At the DFT-PBE level, Li6NBr3 (space group I4/m, No. 87) (-3% axial strain in the [100] direction) shows an energy relative to the unstrained cell of 1.758 meV/atom and a uniaxial stress, positive in tension of -0.946 GPa.

At the EAM (force field) level, Co5Pd2 (space group C2/m) (-1.5% biaxial strain in the (100) plane) shows an energy relative to the unstrained cell of 4.635 meV/atom and a mean in-plane stress, positive in tension of -4.021 GPa.

At the DFT-PBEsol level, Ge2BiSbS5 (space group Cm, No. 8) (-0.5% axial strain in the [001] direction) shows an energy relative to the unstrained cell of 0.198 meV/atom and a uniaxial stress, positive in tension of -0.443 GPa.

At the DFT-PBEsol level, InTl2GaSe4 (space group P2/m) (+1% biaxial strain in the (001) plane) shows an energy relative to the unstrained cell of 1.201 meV/atom and a mean in-plane stress, positive in tension of 0.877 GPa.

According to DFT-PBE, CdZn3O4 (space group Amm2, No. 38) (+1.5% (001) biaxial strain) has an energy relative to the unstrained cell of 1.353 meV/atom and a mean in-plane stress, positive in tension of 1.156 GPa.

According to DFT-r2SCAN, InAlN2 (space group P3m1, No. 156) (-0.75% axial strain in the [0001] direction) has an energy relative to the unstrained cell of 0.702 meV/atom and a uniaxial stress, positive in tension of -2.254 GPa.

According to SevenNet-l3i5 (machine-learned potential), NbWCo4 (space group P-6m2, No. 187) (+3.6% shear deformation between [0001] and [1-100]) has an energy relative to the unstrained cell of 2.864 meV/atom and a shear stress of 2.081 GPa.

At the DFT-PBEsol level, Ga5AlN6 (space group R3, No. 146) (-2.4% (0001) biaxial strain, out-of-plane dimension fixed) (remark: doubtful: two programs disagree under PBEsol) shows an energy relative to the unstrained cell of 20.77 meV/atom.

At the DFT-PBEsol level, PtGe3Se3Te (space group P4/mmm) (+2% uniaxial strain along [110], other dimensions held) shows an energy relative to the unstrained cell of 2.964 meV/atom and a uniaxial stress, positive in tension of 2.467 GPa.

According to PET-MAD-S 1.6 (machine-learned potential), silica (space group Ima2, No. 46) (-1.6% (001) biaxial strain) has an energy relative to the unstrained cell of 3.226 meV/atom and a mean in-plane stress, positive in tension of -1.824 GPa.

According to GFN1-xTB (tight binding), wurtzite BP (space group P63mc) (+3% uniaxial strain along [11-20], other dimensions held) has an energy relative to the unstrained cell of 11.43 meV/atom and a uniaxial stress, positive in tension of 9.895 GPa.

According to DFT-PBE, Rb2FCl (space group Pma2, No. 28) (-1% axial strain in the [100] direction) has an energy relative to the unstrained cell of 0.442 meV/atom and a uniaxial stress, positive in tension of -0.326 GPa.

At the DFT-PBE level, OsAl2 (space group I4/mmm) (-0.8% biaxial strain in the (001) plane) shows an energy relative to the unstrained cell of 2.136 meV/atom and a mean in-plane stress, positive in tension of -3.064 GPa.

According to DFT-PBE, CaBi2SnO6 (space group R-3, No. 148) (+0.75% (0001) biaxial strain) has an energy relative to the unstrained cell of 0.875 meV/atom and a mean in-plane stress, positive in tension of 1.355 GPa.

According to PET-OMat-S+D3(BJ) (machine-learned potential), In2SeS (space group R3m, No. 160) (+1.5% [0001] uniaxial strain, lateral dimensions fixed) has an energy relative to the unstrained cell of 0.593 meV/atom and a uniaxial stress, positive in tension of 0.451 GPa.

According to PBEsol+D3, an ultrathin sheet of indium monosulfide (strained +1.5% along both in-plane axes) has an energy relative to the unstrained cell of 3.490 meV/atom and a mean in-plane stress, positive in tension of 1.121 N/m.

At the MACE-MPA-0 (machine-learned potential) level, 24R-SiC (space group R3m) (-0.75% biaxial strain in the (0001) plane) shows an energy relative to the unstrained cell of 2.136 meV/atom and a mean in-plane stress, positive in tension of -4.365 GPa.

According to PET-OMat-S (machine-learned potential), MgCrPBr (space group Pmm2, No. 25) (+1.5% shear deformation between [010] and [001]) has an energy relative to the unstrained cell of 0.240 meV/atom and a shear stress of 0.198 GPa.

According to PET-OMat-S (machine-learned potential), ferruccite (NaBF4) (space group Cmcm) (+2% biaxial strain in the (001) plane) has an energy relative to the unstrained cell of 1.451 meV/atom and a mean in-plane stress, positive in tension of 0.863 GPa.

According to DFT-PBEsol, BaSrBi (space group I4/mmm, No. 139) (-2% (001) biaxial strain) has an energy relative to the unstrained cell of 3.064 meV/atom and a mean in-plane stress, positive in tension of -0.728 GPa.

According to DFT (LDA), HgCl (space group I4/mmm) (+2% biaxial strain in the (100) plane) has an energy relative to the unstrained cell of 2.173 meV/atom and a mean in-plane stress, positive in tension of 0.716 GPa.

At the SevenNet-l3i5+D3(BJ) (machine-learned potential) level, Ba2SrTi3O9 (space group Pmm2) (-3.6% uniaxial strain along [001]) (remark: doubtful) shows an energy relative to the unstrained cell of 6.230 meV/atom and a uniaxial stress, positive in tension of -5.080 GPa.

At the DFT (LDA) level, Hg3ZnTe4 (space group P-4m2, No. 115) (-1.2% (001) biaxial strain) shows an energy relative to the unstrained cell of 1.431 meV/atom and a mean in-plane stress, positive in tension of -0.591 GPa.

At the Buckingham (force field) level, anatase titanium dioxide (space group I41/amd, No. 141) (+3% (001) biaxial strain) shows an energy relative to the unstrained cell of 25.26 meV/atom and a mean in-plane stress, positive in tension of 11.35 GPa.

According to PET-MAD-S 1.6 (machine-learned potential), TaNb2VO10 (space group Pm) (+1% uniaxial strain along [010]) has an energy relative to the unstrained cell of 0.765 meV/atom and a uniaxial stress, positive in tension of 1.897 GPa.

According to MACE-MPA-0 (machine-learned potential), Na2MgCd (space group P63/mmc) (+4.5% uniaxial strain along [1-100]) has an energy relative to the unstrained cell of 3.971 meV/atom and a uniaxial stress, positive in tension of 0.907 GPa.

At the Stillinger-Weber (force field) level, CdZn3S2Te2 (space group P-4m2) (+1.6% biaxial strain in the (001) plane, other dimensions held) shows an energy relative to the unstrained cell of 6.563 meV/atom and a mean in-plane stress, positive in tension of 2.473 GPa.

At the PET-OMat-S (machine-learned potential) level, LaPd2P2 (space group I4/mmm, No. 139) (+3.6% (001) biaxial strain, out-of-plane dimension fixed) shows an energy relative to the unstrained cell of 31.85 meV/atom and a mean in-plane stress, positive in tension of 7.383 GPa.

According to DFT-r2SCAN, InGa4P4Sb (space group R3m, No. 160) (+1% axial strain in the [0001] direction) has an energy relative to the unstrained cell of 1.008 meV/atom and a uniaxial stress, positive in tension of 1.430 GPa.

At the DFT-PBEsol level, rhombohedral germanium telluride (-1.6% (0001) biaxial strain) shows an energy relative to the unstrained cell of 4.504 meV/atom and a mean in-plane stress, positive in tension of -1.701 GPa.

According to MACE-MPA-0+D3(BJ) (machine-learned potential), NaOH (space group Pbcm) (+1.5% biaxial strain in the (010) plane, other dimensions held) (remark: doubtful: it relaxed to a cell whose proportions differ from the given one's by over 8%) has an energy relative to the unstrained cell of 1.453 meV/atom and a mean in-plane stress, positive in tension of 1.529 GPa.

At the DFT-PBEsol level, BaPbHf2O6 (space group P4/mmm, No. 123) (+5.4% shear deformation between [100] and [001]) shows an energy relative to the unstrained cell of 10.30 meV/atom and a shear stress of 4.365 GPa.